Formula; Symmetry; Method; Remark; Mixing energy relative to InGaN2 and InAlN2 in the R3m structure [meV per atom]
Ga2AlIn3N6; Cm, #8; rSCAN; doubtful: it includes the strain energy of another functional's geometry; -0.995